Task: estimate the GGA-PBEsol result for rhombohedral Al2GaAs3 (aluminum gallium arsenide) (R3, rhombohedral).
Answer: elastic tensor component C13 34.05 GPa, elastic tensor component C33 149.5 GPa, elastic tensor component C44 32.04 GPa, ν_H 0.266, empirical Vickers hardness estimate 5.951 GPa and polycrystalline P-wave velocity 5.407 km/s

Task: estimate the GGA-PBEsol result for Ti2Pt2GeSi (P-4m2).
Answer: elastic tensor component C13 143.8 GPa, elastic tensor component C33 235.4 GPa, elastic tensor component C44 91.02 GPa, ν_H 0.325, polycrystalline P-wave velocity 5.270 km/s and polycrystalline transverse sound velocity 2.685 km/s

Q: What does GGA-PBEsol give for rhombohedral FrInSe2 (francium indium selenide) (R-3m, rhombohedral)?
A: The elastic tensor component C13 is 24.40 GPa, the elastic tensor component C33 is 74.07 GPa, the elastic tensor component C44 is 18.87 GPa, the ν_H is 0.303, the polycrystalline P-wave velocity is 3.016 km/s and the polycrystalline transverse sound velocity is 1.603 km/s.

Task: estimate the GGA-PBEsol result for rhombohedral ordered In0.4Ga0.6P (R3m, rhombohedral).
Answer: elastic tensor component C13 40.03 GPa, elastic tensor component C33 155.3 GPa, elastic tensor component C44 36.28 GPa, ν_H 0.267, empirical Vickers hardness estimate 6.291 GPa and polycrystalline P-wave velocity 5.429 km/s

Task: estimate the GGA-PBEsol result for tetragonal Ta-Rh-Ni compound TaRh2Ni (P4/mmm, tetragonal).
Answer: elastic tensor component C13 215.8 GPa, elastic tensor component C33 408.5 GPa, elastic tensor component C44 166.6 GPa, directionally averaged bare plasma frequency 4.338 eV, basal-plane Drude plasma energy ħω_p 4.470 eV and c-axis Drude plasma frequency 4.060 eV

Q: What does GGA-PBEsol give for rhombohedral Cd2HgBe2Te5 (cadmium mercury beryllium telluride) (R3m, rhombohedral)?
A: The elastic tensor component C13 is 30.38 GPa, the elastic tensor component C33 is 100.9 GPa, the elastic tensor component C44 is 16.19 GPa, the ν_H is 0.320, the polycrystalline P-wave velocity is 3.382 km/s and the polycrystalline transverse sound velocity is 1.740 km/s.

Q: What does GGA-PBEsol give for tetragonal Re-In-Al compound ReInAl2 (I4/mmm, tetragonal)?
A: The elastic tensor component C13 is 95.16 GPa, the elastic tensor component C33 is 238.4 GPa, the elastic tensor component C44 is 69.85 GPa and the ν_H is 0.327.

Q: What does GGA-PBEsol give for rhombohedral Cs2AgBr (cesium silver bromide) (R3m, rhombohedral)?
A: The elastic tensor component C13 is 6.96 GPa, the elastic tensor component C33 is 17.06 GPa, the elastic tensor component C44 is 6.42 GPa, the ν_H is 0.324, the polycrystalline P-wave velocity is 1.893 km/s and the polycrystalline transverse sound velocity is 0.967 km/s.

Task: estimate the GGA-PBEsol result for NaLiSn2Cl6 (R3).
Answer: elastic tensor component C13 10.67 GPa, elastic tensor component C33 19.90 GPa, elastic tensor component C44 6.59 GPa, ν_H 0.361, polycrystalline P-wave velocity 2.711 km/s and polycrystalline transverse sound velocity 1.265 km/s

Task: estimate the GGA-PBEsol result for chalcopyrite ZnGeN2.
Answer: elastic tensor component C13 147.0 GPa, elastic tensor component C33 257.3 GPa, elastic tensor component C44 141.4 GPa, ν_H 0.273, polycrystalline P-wave velocity 7.159 km/s and polycrystalline transverse sound velocity 4.000 km/s

Task: estimate the GGA-PBEsol result for Ir2NiGa (P4/mmm).
Answer: elastic tensor component C13 248.0 GPa, elastic tensor component C33 337.1 GPa, elastic tensor component C44 176.3 GPa, ν_H 0.350, polycrystalline P-wave velocity 4.929 km/s and polycrystalline transverse sound velocity 2.367 km/s

Q: What does DFT-LDA give for Sr3Se2Te (P-3m1)?
A: The elastic tensor component C13 is 32.92 GPa, the elastic tensor component C33 is 72.21 GPa, the elastic tensor component C44 is 39.07 GPa, the ν_H is 0.243, the polycrystalline P-wave velocity is 4.118 km/s and the polycrystalline transverse sound velocity is 2.401 km/s.

Q: What does HSE give for tetragonal EuPtSn2Si (europium platinum tin silicide) (I4mm, tetragonal)?
A: The elastic tensor component C13 is 60.20 GPa, the elastic tensor component C33 is 135.5 GPa, the elastic tensor component C44 is 42.28 GPa, the highest spin moment of any atom is 6.983 μ_B, the ν_H is 0.287 and the polycrystalline P-wave velocity is 3.898 km/s.

Task: estimate the GGA-PBEsol result for rhombohedral Sc2ZnSnO6 (scandium zinc tin oxide) (R3, rhombohedral).
Answer: elastic tensor component C13 108.4 GPa, elastic tensor component C33 229.6 GPa, elastic tensor component C44 59.41 GPa, ν_H 0.331, polycrystalline P-wave velocity 6.908 km/s and polycrystalline transverse sound velocity 3.476 km/s

Q: What does HISS give for tetragonal Au-Mg-Cu compound AuMgCu2 (P4/mmm, tetragonal)?
A: The elastic tensor component C13 is 81.97 GPa, the elastic tensor component C33 is 133.4 GPa, the elastic tensor component C44 is 54.85 GPa, the ν_H is 0.323, the polycrystalline P-wave velocity is 4.003 km/s and the polycrystalline transverse sound velocity is 2.048 km/s.

Q: What does HISS give for tetragonal Ir-Cu compound Ir3Cu (P4/mmm, tetragonal)?
A: The elastic tensor component C13 is 223.5 GPa, the elastic tensor component C33 is 377.1 GPa, the elastic tensor component C44 is 201.7 GPa, the ν_H is 0.259, the polycrystalline P-wave velocity is 5.238 km/s and the polycrystalline transverse sound velocity is 2.988 km/s.

Task: estimate the GAM result for trigonal SrCa2Te3 (strontium calcium telluride) (P-3m1, trigonal).
Answer: elastic tensor component C13 19.66 GPa, elastic tensor component C33 55.14 GPa, elastic tensor component C44 22.55 GPa, ν_H 0.235, polycrystalline P-wave velocity 3.721 km/s and polycrystalline transverse sound velocity 2.190 km/s

Q: What does HISS give for rhombohedral SrSb2HfO6 (R3, rhombohedral) (remark: doubtful)?
A: The elastic tensor component C13 is 38.35 GPa, the elastic tensor component C33 is 64.53 GPa, the elastic tensor component C44 is 15.25 GPa, the ν_H is 0.352, the polycrystalline P-wave velocity is 4.046 km/s and the polycrystalline transverse sound velocity is 1.935 km/s.

Q: What does BLYP give for tetragonal Ba-Ag compound Ba2Ag (I4/mmm, tetragonal) (remark: doubtful: it relaxed to a cell whose proportions differ from the given one's by over 8%)?
A: The elastic tensor component C13 is 15.93 GPa, the elastic tensor component C33 is 32.29 GPa, the elastic tensor component C44 is 10.26 GPa, the ν_H is 0.313, the polycrystalline P-wave velocity is 2.651 km/s and the polycrystalline transverse sound velocity is 1.383 km/s.

Task: estimate the HSE result for trigonal Cd2ZnS2Te (P3m1, trigonal).
Answer: elastic tensor component C13 35.65 GPa, elastic tensor component C33 100.5 GPa, elastic tensor component C44 17.22 GPa, ν_H 0.335, polycrystalline P-wave velocity 3.953 km/s and polycrystalline transverse sound velocity 1.967 km/s

Q: What does GGA-PBEsol give for tetragonal ordered BeS0.5Te0.5 (I-42d, tetragonal)?
A: The elastic tensor component C13 is 51.80 GPa, the elastic tensor component C33 is 125.2 GPa, the elastic tensor component C44 is 65.57 GPa, the ν_H is 0.222, the polycrystalline P-wave velocity is 5.902 km/s and the polycrystalline transverse sound velocity is 3.530 km/s.

Q: What does HSE give for hexagonal Ti-Ag-Zn compound TiAgZn (P-6m2, hexagonal)?
A: The elastic tensor component C13 is 59.51 GPa, the elastic tensor component C33 is 206.9 GPa, the elastic tensor component C44 is 14.97 GPa, the ν_H is 0.344, the polycrystalline P-wave velocity is 4.609 km/s and the polycrystalline transverse sound velocity is 2.246 km/s.

Q: What does GGA-PBEsol give for Ti2CN4 (P-3m1)?
A: The elastic tensor component C13 is 134.8 GPa, the elastic tensor component C33 is 382.3 GPa, the elastic tensor component C44 is 12.82 GPa, the ν_H is 0.428, the polycrystalline P-wave velocity is 7.679 km/s and the polycrystalline transverse sound velocity is 2.726 km/s.

Q: What does LDA+U give for KLiBeTe2 (P3m1)?
A: The elastic tensor component C13 is 16.52 GPa, the elastic tensor component C33 is 57.96 GPa, the elastic tensor component C44 is 19.02 GPa, the ν_H is 0.267, the polycrystalline P-wave velocity is 3.668 km/s and the polycrystalline transverse sound velocity is 2.069 km/s.

Q: What does GGA-PBEsol give for Na3Ba3P2Sb (P-62m)?
A: The elastic tensor component C13 is 20.97 GPa, the elastic tensor component C33 is 72.74 GPa, the elastic tensor component C44 is 27.17 GPa, the ν_H is 0.218, the polycrystalline P-wave velocity is 3.945 km/s and the polycrystalline transverse sound velocity is 2.368 km/s.

Task: estimate the BEEF-vdW result for Rb6Au4BrCl (I4/mmm).
Answer: elastic tensor component C13 5.88 GPa, elastic tensor component C33 26.62 GPa, elastic tensor component C44 5.34 GPa, ν_H 0.263, polycrystalline P-wave velocity 2.063 km/s and polycrystalline transverse sound velocity 1.171 km/s

Q: What does GGA-PBEsol give for tetragonal Cd2ZnSeTe2 (I-4m2, tetragonal)?
A: The elastic tensor component C13 is 40.30 GPa, the elastic tensor component C33 is 61.81 GPa, the elastic tensor component C44 is 23.66 GPa, the ν_H is 0.337, the polycrystalline P-wave velocity is 3.499 km/s and the polycrystalline transverse sound velocity is 1.734 km/s.

Q: What does GGA-PBEsol give for tetragonal Rb2CrF4 (rubidium chromium fluoride) (I4/mmm, tetragonal)?
A: The elastic tensor component C13 is 27.69 GPa, the elastic tensor component C33 is 75.10 GPa, the elastic tensor component C44 is 12.79 GPa, the ν_H is 0.327, the polycrystalline P-wave velocity is 3.929 km/s and the polycrystalline transverse sound velocity is 1.990 km/s.

Q: What does HSE give for rhombohedral Ag2MgSnCl6 (silver magnesium tin chloride) (R3, rhombohedral)?
A: The elastic tensor component C13 is 29.46 GPa, the elastic tensor component C33 is 42.86 GPa, the elastic tensor component C44 is 9.66 GPa, the ν_H is 0.386, the polycrystalline P-wave velocity is 3.585 km/s and the polycrystalline transverse sound velocity is 1.545 km/s.

Task: estimate the DFT-LDA result for NbCu (P4/mmm).
Answer: elastic tensor component C13 155.3 GPa, elastic tensor component C33 266.5 GPa, elastic tensor component C44 115.0 GPa, ν_H 0.359, polycrystalline P-wave velocity 5.503 km/s and polycrystalline transverse sound velocity 2.582 km/s

Task: estimate the GGA-PBEsol result for rhombohedral Cu-Pd-Ni compound CuPd3Ni4 (R-3m, rhombohedral).
Answer: elastic tensor component C13 127.8 GPa, elastic tensor component C33 363.7 GPa, elastic tensor component C44 76.50 GPa, highest zone-center phonon frequency of the computed cell 309.9 cm⁻¹, highest spin moment of any atom 0.743 μ_B and formation energy referenced to the R-3m phases of PdNi and CuNi 1.074 meV per atom

Q: What does GGA-PBEsol give for trigonal HfSn2C3 (hafnium tin carbide) (P3m1, trigonal)?
A: The elastic tensor component C13 is 77.31 GPa, the elastic tensor component C33 is 263.1 GPa, the elastic tensor component C44 is 45.61 GPa, the ν_H is 0.303, the polycrystalline P-wave velocity is 5.379 km/s and the polycrystalline transverse sound velocity is 2.860 km/s.